With HSE06, we obtain for monoclinic Al₃GaTi₂O₁₀ (Cm, No. 8) a calculated band gap of 4.7 eV.

Calculations on rhombohedral La₂PAs (R-3m, No. 166) with vdW-DF-C09 yield a calculated band gap of 0.0 eV.

With optB88-vdW, we obtain for the (100) surface of Sr2Pd2Al (Fdd2) (5.1 Å film) a calculated band gap of 0.0 eV.

Experiment gives bulk GeO2 (rutile, P42/mnm) a band gap of 4.68 eV. Calculations on the (100) orthorhombic GeO₂ surface (Pnma, No. 62) (4.8 Å thick) with PBEsol yield a calculated band gap of 2.5 eV.